Simulation summary

| Compound | Space group | Case | Method | Remark | Result |
|---|---|---|---|---|---|
| Ga1 Lu1 O1 Y6 | F-43m | - | HSE | - | density of states within about 0.4 eV of the Fermi level 0.569 states/eV per atom |
| CdHg3ZnTe5 | Imm2 | - | HLE16 | - | calculated smallest direct gap 0.419 eV |
| ordered Cd1.5Zn0.5SnO4 | Imm2 | neutral Cd on the Sn site (Cd_Sn), periodic cell with 28 atoms | r²SCAN | - | calculated widest gap near the Fermi level 0.932 eV; calculated gap between filled and empty levels 0.000 eV |
| Mg1 Rh5 Zr4 | P4/mmm | - | HSE | doubtful: it includes the strain energy of another functional's geometry | energy of formation -0.94 eV/atom |
| Pt7 Ti1 | I4/mmm | - | MACE-MPA-0 (machine-learned potential) | - | lowest optical phonon at the zone centre (negative if imaginary) 76.69 cm⁻¹ |
| ordered In0.5Ga1.5NAs | Cmm2 | In-site Si (Si_In), on 1 of 4 sublattice sites | HSE | - | density of states within about 0.4 eV of the Fermi level 0.069 states/eV per atom |
| Bi1 Ca2 Pd3 | R-3m | neutral interstitial H (H_i), periodic cell with 24 atoms | r²SCAN | - | density of states within about 0.4 eV of the Fermi level 0.415 states/eV per atom |
| As1 P3 Te4 Y8 | R-3m | Y-site La (La_Y) (next to 1 As, 2 P and 3 Te), on 1 of 16 sublattice sites | HSE | - | density of states within about 0.4 eV of the Fermi level 0.305 states/eV per atom |
| K2Na2PdPtAs4 | C2/m | - | MACE-MPA-0 (machine-learned potential) | - | shear modulus (Hill average) 10.85 GPa; Young's modulus (Hill average) 28.52 GPa; highest zone-centre vibration of the computed cell 236.3 cm⁻¹; energy of mixing from KNaPdAs2 and KNaPtAs2 in the Cmcm structure -2.168 meV/atom; Poisson's ratio (Hill average) 0.314; longitudinal speed of sound in a polycrystal 2.890 km/s |
| S8 Sn3 Ta1 | P-3m1 | neutral S vacancy (V_S) (site 1 of 4), 36-atom host supercell, chemical potentials taken from the elemental phases | PET-OMAD-S (machine-learned potential) | doubtful: it includes the strain energy of another functional's geometry | defect formation energy 2.29 eV |
| B4 C2 Ce2 Co3 Ir1 | C222 | - | MACE-MPA-0 (machine-learned potential) | - | volume 11.3 Å³/atom |
| InAlPAs | P1 | neutral P vacancy (next to 3 Al and 1 In), 32-atom cell, from the pure elements | r²SCAN | - | defect formation energy 4.15 eV |
| Sb3 Te2 | R-3m | neutral Sb vacancy (V_Sb) (6-fold site), 65-atom cell, Te-rich growth conditions | r²SCAN | - | defect formation energy 1.84 eV |
| Bi1 La3 Sb3 Y1 | Immm | - | r²SCAN | - | mean distance from Y to its 6 nearest neighbours 3.228 Å |
| Ni2 Sb1 Sn1 | - | (010)-cut slab, around 10 Å in thickness, indices relative to the ordered structure's axes, outermost Sn exchanged for Ge | LDA | - | work function 4.61 eV |
| indium(III) arsenate (InAsO4) | I41/amd | neutral In vacancy (V_In), periodic cell with 36 atoms | GGA-PBEsol | - | largest spin moment on one atom 0.487 μB |
| F8 Mg1 O2 V2 | - | neutral F vacancy (Vac_F) (site 2 of 3) in a sheet, 26-atom host supercell, chemical potentials taken from the elemental phases | r2SCAN+D3(BJ)-ATM | - | defect formation energy 3.80 eV |
| I6 Rb2 Re1 | Fm-3m | - | LDA | not the ground state; doubtful: it includes the strain energy of another functional's geometry | energy of formation -0.93 eV/atom |
| Al3 Ni4 Zn1 (110) surface | P4/mmm | 10.1 Å thick film | GGA-PBEsol | - | density of states within about 0.2 eV of the Fermi level 0.567 states/eV per atom |
| Ge3 Mo1 Nb4 (101) surface | I4/mcm | 4.5 Å thick film | r²SCAN | - | surface energy 1.85 J/m2 |
| In1 Se3 Y4 | I4/mmm | - | PET-OMat-S (machine-learned potential) | - | elastic constant C44 20.63 GPa; Poisson's ratio (Hill average) 0.276; longitudinal speed of sound in a polycrystal 4.390 km/s; transverse speed of sound in a polycrystal 2.442 km/s; elastic Debye temperature 274.3 K |
| HfZrS2Te2 | - | sheet | HSE | - | calculated widest gap near the Fermi level 0.519 eV; calculated gap between filled and empty levels 0.519 eV |
| Al1 Au1 S2 | Ibam | - | revTPSS | - | mean electron mass 0.49 m_e |
| Al1 Co6 Fe3 In2 | Immm | - | GGA-PBEsol | - | calculated band gap 0.00 eV |